Computed values

wurtzite-type AlN with magnesium substituted on 12.5% and tungsten on 4.17% of the cation sites, stress-free, Al40Mg6W2N48 SQS supercell, one configuration, monodomain
functional: LDA
remark: the same calculation in r2SCAN+rVV10 missed its lab check
piezoelectric charge constant d33: 10.7 pm/V
piezoelectric charge constant d31: -3.9 pm/V
piezoelectric charge constant d15: -3.1 pm/V
d33,f piezo coefficient of a clamped thin film (c-axis direction): 7.45 pm/V

Pca2₁ ZrO2 with 3.12% Ni on cation sites, compensated by vacancies on 1.56% of O sites, zero stress, single Zr31NiO63 SQS, single domain, axis 1 ∥ long axis, axis 3 ∥ P (fluorite reference)
functional: PBEsol
remark: not checked against measurements
piezoelectric charge constant d33: -2.1 pm/V
piezoelectric charge constant d31: -2.0 pm/V
piezoelectric charge constant d32: -3.0 pm/V
piezoelectric charge constant d15: -2.8 pm/V
piezoelectric charge constant d24: 9.8 pm/V
d33,f piezo coefficient of a clamped thin film (c-axis direction): -3.81 pm/V

wurtzite-type ZnO with lithium substituted on 25% and boron on 25% of the cation sites, stress-free, Zn24Li12B12O48 SQS supercell, one configuration, monodomain
functional: LDA
remark: the same calculation in r2SCAN+rVV10 missed its lab check
piezoelectric charge constant d33: 12.5 pm/V
piezoelectric charge constant d31: -6.3 pm/V
piezoelectric charge constant d15: -9.3 pm/V
d33,f piezo coefficient of a clamped thin film (c-axis direction): 6.06 pm/V

polar orthorhombic (space group No. 29) HfO2 co-substituted with La (3.12% of cation sites) and Al (3.12% of cation sites) plus compensating O-site vacancies (1.56% of O sites), zero stress, single Hf30LaAlO63 SQS, single domain, axis 1 ∥ long axis, axis 3 ∥ P (fluorite reference)
functional: LDA
remark: not checked against measurements
piezoelectric charge constant d33: -3.8 pm/V
piezoelectric charge constant d31: -1.2 pm/V
piezoelectric charge constant d32: -2.5 pm/V
piezoelectric charge constant d15: -2.0 pm/V
piezoelectric charge constant d24: 5.6 pm/V
d33,f piezo coefficient of a clamped thin film (c-axis direction): -4.98 pm/V

wurtzite-type AlN with boron substituted on 4.17% and yttrium on 4.17% of the cation sites, stress-free, Al44B2Y2N48 SQS supercell, one configuration, monodomain
functional: r²SCAN+rVV10
remark: this method missed its lab check
piezoelectric charge constant d33: 5.7 pm/V
piezoelectric charge constant d31: -2.4 pm/V
piezoelectric charge constant d15: -2.8 pm/V
d33,f piezo coefficient of a clamped thin film (c-axis direction): 4.21 pm/V

polar orthorhombic (Pca21) Hf0.5Zr0.5O2 with Y on 6.25% of the cation sites and compensating vacancies on 1.56% of the O sites, stress-free, one quasi-random Hf15Zr15Y2O63 cell, single domain, axis 1 the long one and 3 along the polarization as counted from fluorite
functional: r2SCAN
remark: not checked against measurements
piezoelectric charge constant d33: -1.7 pm/V
piezoelectric charge constant d31: -2.8 pm/V
piezoelectric charge constant d32: -2.5 pm/V
piezoelectric charge constant d15: -3.1 pm/V
piezoelectric charge constant d24: 7.6 pm/V
d33,f piezo coefficient of a clamped thin film (c-axis direction): -3.29 pm/V

ZrO2, polar orthorhombic Pca21 structure, O sublattice 1.56% vacant with no charge compensation, fully relaxed Zr32O63 supercell, single-domain, x_1 along the long axis and x_3 along P, with P referenced to fluorite
functional: r²SCAN+rVV10
remark: not checked against measurements
piezoelectric charge constant d33: -3.6 pm/V
piezoelectric charge constant d31: -2.0 pm/V
piezoelectric charge constant d32: -3.1 pm/V
piezoelectric charge constant d15: -2.6 pm/V
piezoelectric charge constant d24: 8.2 pm/V
d33,f piezo coefficient of a clamped thin film (c-axis direction): -5.21 pm/V

Pca2₁ Hf0.5Zr0.5O2 with 6.25% Fe on cation sites, compensated by vacancies on 1.56% of O sites, zero stress, single Hf15Zr15Fe2O63 SQS, single domain, axis 1 ∥ long axis, axis 3 ∥ P (fluorite reference)
functional: LDA
remark: not checked against measurements
piezoelectric charge constant d33: -3.3 pm/V
piezoelectric charge constant d31: -3.3 pm/V
piezoelectric charge constant d32: -2.7 pm/V
piezoelectric charge constant d15: -3.4 pm/V
piezoelectric charge constant d24: 9.0 pm/V
d33,f piezo coefficient of a clamped thin film (c-axis direction): -5.14 pm/V

hexagonal wurtzite GaN containing scandium on 33.3% of cation sites, arranged as whole columns along [0001], single-domain configuration, supercell of Ga32Sc16N48, σij = 0 for all components
functional: LDA
remark: the same calculation in r2SCAN+rVV10 missed its lab check
piezoelectric charge constant d33: 11.1 pm/V
piezoelectric charge constant d31: -4.5 pm/V
piezoelectric charge constant d15: -4.0 pm/V
d33,f piezo coefficient of a clamped thin film (c-axis direction): 6.54 pm/V

wurtzite Al0.75Sc0.25N with 8.33% B on the cation sublattice, stress-free, Al32Sc12B4N48 SQS supercell, one configuration, monodomain
functional: HSE06
remark: the same calculation in r2SCAN+rVV10 missed its lab check
piezoelectric charge constant d33: 14.6 pm/V
piezoelectric charge constant d31: -5.4 pm/V
piezoelectric charge constant d15: -2.5 pm/V
d33,f piezo coefficient of a clamped thin film (c-axis direction): 9.18 pm/V

wurtzite Al0.75Sc0.25N with Si on 8.33% of the cation sites and C on 8.33% of the anion sites, stress-free, one quasi-random Al32Sc12Si4C4N44 cell, single domain
functional: r²SCAN+rVV10
remark: this method missed its lab check
piezoelectric charge constant d33: 15.8 pm/V
piezoelectric charge constant d31: -5.6 pm/V
piezoelectric charge constant d15: -2.2 pm/V
d33,f piezo coefficient of a clamped thin film (c-axis direction): 9.91 pm/V

polar orthorhombic HfO2 (space group 29) with a cation-site Ce fraction of 37.5%, zero stress, single Hf20Ce12O64 SQS, single domain, axis 1 ∥ long axis, axis 3 ∥ P (fluorite reference)
functional: HSE06
remark: not checked against measurements; the polar phase is strongly distorted; functionals disagree widely
piezoelectric charge constant d33: 0.1 pm/V
d33,f piezo coefficient of a clamped thin film (c-axis direction): 0.30 pm/V

polar orthorhombic (Pca21) HfO2 with Ce on 9.38% of the cation sites, stress-free, one quasi-random Hf29Ce3O64 cell, single domain, axis 1 the long one and 3 along the polarization as counted from fluorite
functional: PBEsol
remark: not checked against measurements
piezoelectric charge constant d33: -2.6 pm/V
piezoelectric charge constant d31: -2.4 pm/V
piezoelectric charge constant d32: -1.6 pm/V
piezoelectric charge constant d15: -2.1 pm/V
piezoelectric charge constant d24: 8.1 pm/V
d33,f piezo coefficient of a clamped thin film (c-axis direction): -3.90 pm/V

wurtzite-type Al0.67Sc0.33N with zinc substituted on 8.33% and titanium on 8.33% of the cation sites, stress-free, Al24Sc16Ti4Zn4N48 SQS supercell, one configuration, monodomain
functional: LDA
remark: the same calculation in r2SCAN+rVV10 missed its lab check; uncertain, as one strain is very soft; functionals disagree widely
piezoelectric charge constant d33: 167.7 pm/V

Pca2₁ Hf0.25Zr0.75O2 with 6.25% Sc on cation sites, compensated by vacancies on 1.56% of O sites, zero stress, single Zr23Hf7Sc2O63 SQS, single domain, axis 1 ∥ long axis, axis 3 ∥ P (fluorite reference)
functional: r²SCAN+rVV10
remark: not checked against measurements
piezoelectric charge constant d33: -2.1 pm/V
piezoelectric charge constant d31: -1.9 pm/V
piezoelectric charge constant d32: -2.8 pm/V
piezoelectric charge constant d15: -2.4 pm/V
piezoelectric charge constant d24: 8.2 pm/V
d33,f piezo coefficient of a clamped thin film (c-axis direction): -3.58 pm/V

wurtzite-type AlN with magnesium substituted on 12.5% and tin on 12.5% of the cation sites, stress-free, Al36Mg6Sn6N48 SQS supercell, one configuration, monodomain
functional: HSE06
remark: the same calculation in r2SCAN+rVV10 missed its lab check
piezoelectric charge constant d33: 7.0 pm/V
piezoelectric charge constant d31: -2.8 pm/V
piezoelectric charge constant d15: -3.4 pm/V
d33,f piezo coefficient of a clamped thin film (c-axis direction): 5.09 pm/V

Pca2₁ HfO2 with Zr on 75% of cation sites, the dopants filling neighbouring cation planes one after another along a, fully relaxed Zr24Hf8O64 supercell, single-domain, x_1 along the long axis and x_3 along P, with P referenced to fluorite
functional: r²SCAN+rVV10
remark: not checked against measurements
piezoelectric charge constant d33: -2.5 pm/V
piezoelectric charge constant d31: -2.4 pm/V
piezoelectric charge constant d32: -2.8 pm/V
piezoelectric charge constant d15: -2.7 pm/V
piezoelectric charge constant d24: 7.7 pm/V
d33,f piezo coefficient of a clamped thin film (c-axis direction): -4.18 pm/V

wurtzite GaN with Be on 2.08% of the cation sites and O on 2.08% of the anion sites, stress-free, one quasi-random Ga47BeN47O cell, single domain
functional: LDA
remark: the same calculation in r2SCAN+rVV10 missed its lab check
piezoelectric charge constant d33: 2.7 pm/V
piezoelectric charge constant d31: -1.4 pm/V
piezoelectric charge constant d15: -2.8 pm/V
d33,f piezo coefficient of a clamped thin film (c-axis direction): 2.06 pm/V

wurtzite AlN with Zn on 25% of the cation sites and V on 12.5% of the cation sites, stress-free, one quasi-random Al30Zn12V6N48 cell, single domain
functional: HSE06
remark: the same calculation in r2SCAN+rVV10 missed its lab check
piezoelectric charge constant d33: 5.9 pm/V
piezoelectric charge constant d31: -2.3 pm/V
piezoelectric charge constant d15: -1.8 pm/V
d33,f piezo coefficient of a clamped thin film (c-axis direction): 4.21 pm/V

Pca2₁ Hf0.5Zr0.5O2 with 6.25% Sr on cation sites, compensated by vacancies on 3.12% of O sites, zero stress, single Hf15Zr15Sr2O62 SQS, single domain, axis 1 ∥ long axis, axis 3 ∥ P (fluorite reference)
functional: LDA
remark: not checked against measurements
piezoelectric charge constant d33: -3.4 pm/V
piezoelectric charge constant d31: 0.6 pm/V
piezoelectric charge constant d32: -4.0 pm/V
piezoelectric charge constant d15: -1.8 pm/V
piezoelectric charge constant d24: 6.9 pm/V
d33,f piezo coefficient of a clamped thin film (c-axis direction): -4.55 pm/V

wurtzite-type AlN with gallium substituted on 16.7% and lanthanum on 16.7% of the cation sites, stress-free, Al32Ga8La8N48 SQS supercell, one configuration, monodomain
functional: HSE06
remark: the same calculation in r2SCAN+rVV10 missed its lab check
piezoelectric charge constant d33: 5.5 pm/V
piezoelectric charge constant d31: -2.7 pm/V
piezoelectric charge constant d15: -6.4 pm/V
d33,f piezo coefficient of a clamped thin film (c-axis direction): 3.75 pm/V

polar orthorhombic (space group No. 29) HfO2 co-substituted with Gd (6.25% of cation sites) and Si (3.12% of cation sites) plus compensating O-site vacancies (1.56% of O sites), zero stress, single Hf29Gd2SiO63 SQS, single domain, axis 1 ∥ long axis, axis 3 ∥ P (fluorite reference)
functional: PBEsol
remark: not checked against measurements
piezoelectric charge constant d33: -1.1 pm/V
piezoelectric charge constant d31: -1.0 pm/V
piezoelectric charge constant d32: -1.8 pm/V
piezoelectric charge constant d15: 1.4 pm/V
piezoelectric charge constant d24: 11.2 pm/V
d33,f piezo coefficient of a clamped thin film (c-axis direction): -1.97 pm/V

Pca2₁ ZrO2 with 6.25% B on cation sites, compensated by vacancies on 1.56% of O sites, zero stress, single Zr30B2O63 SQS, single domain, axis 1 ∥ long axis, axis 3 ∥ P (fluorite reference)
functional: HSE06
remark: not checked against measurements
piezoelectric charge constant d33: 0.5 pm/V
piezoelectric charge constant d31: -3.3 pm/V
piezoelectric charge constant d32: -2.6 pm/V
piezoelectric charge constant d15: -3.2 pm/V
piezoelectric charge constant d24: 7.8 pm/V
d33,f piezo coefficient of a clamped thin film (c-axis direction): -1.40 pm/V

polar orthorhombic (Pca21) ZrO2 with La on 6.25% of the cation sites and compensating vacancies on 1.56% of the O sites, stress-free, one quasi-random Zr30La2O63 cell, single domain, axis 1 the long one and 3 along the polarization as counted from fluorite
functional: LDA
remark: not checked against measurements
piezoelectric charge constant d33: -4.0 pm/V
piezoelectric charge constant d31: -0.3 pm/V
piezoelectric charge constant d32: -3.2 pm/V
piezoelectric charge constant d15: -2.2 pm/V
piezoelectric charge constant d24: 9.2 pm/V
d33,f piezo coefficient of a clamped thin film (c-axis direction): -5.29 pm/V

polar orthorhombic (Pca21) HfO2 with Ba on 6.25% of the cation sites and Mo on 6.25% of the cation sites, zero stress, single Hf28Ba2Mo2O64 SQS, single domain, axis 1 ∥ long axis, axis 3 ∥ P (fluorite reference)
functional: r²SCAN+rVV10
remark: not checked against measurements; uncertain, as one strain is very soft
piezoelectric charge constant d33: -4.0 pm/V
piezoelectric charge constant d31: -13.0 pm/V
piezoelectric charge constant d32: -0.4 pm/V
piezoelectric charge constant d15: -4.2 pm/V
piezoelectric charge constant d24: 8.7 pm/V

polar orthorhombic (Pca21) HfO2, stress-free, single domain, axis 1 the long one and 3 along the polarization as counted from fluorite
functional: PBEsol
remark: not checked against measurements
piezoelectric charge constant d33: -2.0 pm/V
piezoelectric charge constant d31: -2.5 pm/V
piezoelectric charge constant d32: -1.9 pm/V
piezoelectric charge constant d15: -2.4 pm/V
piezoelectric charge constant d24: 7.5 pm/V
d33,f piezo coefficient of a clamped thin film (c-axis direction): -3.42 pm/V

polar orthorhombic (Pca21) HfO2 with Al on 3.12% of the cation sites and V on 3.12% of the cation sites, zero stress, single Hf30AlVO64 SQS, single domain, axis 1 ∥ long axis, axis 3 ∥ P (fluorite reference)
functional: r²SCAN+rVV10
remark: not checked against measurements
piezoelectric charge constant d33: -1.9 pm/V
piezoelectric charge constant d31: -6.7 pm/V
piezoelectric charge constant d32: -1.5 pm/V
piezoelectric charge constant d15: -6.0 pm/V
piezoelectric charge constant d24: 9.2 pm/V
d33,f piezo coefficient of a clamped thin film (c-axis direction): -4.03 pm/V

polar orthorhombic Hf0.5Zr0.5O2 (space group 29) with a cation-site Te fraction of 6.25%, zero stress, single Hf15Zr15Te2O64 SQS, single domain, axis 1 ∥ long axis, axis 3 ∥ P (fluorite reference)
functional: r²SCAN+rVV10
remark: not checked against measurements
piezoelectric charge constant d33: -1.4 pm/V
piezoelectric charge constant d31: -3.1 pm/V
piezoelectric charge constant d32: -1.8 pm/V
piezoelectric charge constant d15: -2.9 pm/V
piezoelectric charge constant d24: 7.3 pm/V
d33,f piezo coefficient of a clamped thin film (c-axis direction): -2.99 pm/V

wurtzite AlN co-doped with 4.17% C and 4.17% O on the anion sublattice, single-domain configuration, supercell of Al48C2N44O2, σij = 0 for all components
functional: HSE06
remark: the same calculation in r2SCAN+rVV10 missed its lab check
piezoelectric charge constant d33: 5.9 pm/V
piezoelectric charge constant d31: -2.3 pm/V
piezoelectric charge constant d15: -2.6 pm/V
d33,f piezo coefficient of a clamped thin film (c-axis direction): 4.46 pm/V

wurtzite-type AlN with calcium substituted on 4.17% and tin on 4.17% of the cation sites, stress-free, Al44Ca2Sn2N48 SQS supercell, one configuration, monodomain
functional: PBEsol
remark: the same calculation in r2SCAN+rVV10 missed its lab check
piezoelectric charge constant d33: 7.0 pm/V
piezoelectric charge constant d31: -2.9 pm/V
piezoelectric charge constant d15: -3.7 pm/V
d33,f piezo coefficient of a clamped thin film (c-axis direction): 5.03 pm/V

wurtzite AlN with Be on 8.33% of the cation sites and Si on 8.33% of the cation sites, stress-free, one quasi-random Al40Be4Si4N48 cell, single domain
functional: LDA
remark: the same calculation in r2SCAN+rVV10 missed its lab check
piezoelectric charge constant d33: 5.8 pm/V
piezoelectric charge constant d31: -2.4 pm/V
piezoelectric charge constant d15: -2.7 pm/V
d33,f piezo coefficient of a clamped thin film (c-axis direction): 4.37 pm/V

Pca2_1 HfO2:Sn with 3.12% Sn on the cation sublattice and 1.56% uncompensated O vacancies on the O sublattice, zero stress, single Hf31SnO63 SQS, single domain, axis 1 ∥ long axis, axis 3 ∥ P (fluorite reference)
functional: r²SCAN+rVV10
remark: not checked against measurements
piezoelectric charge constant d33: -1.8 pm/V
piezoelectric charge constant d31: -2.9 pm/V
piezoelectric charge constant d32: -2.3 pm/V
piezoelectric charge constant d15: -2.9 pm/V
piezoelectric charge constant d24: 6.7 pm/V
d33,f piezo coefficient of a clamped thin film (c-axis direction): -3.34 pm/V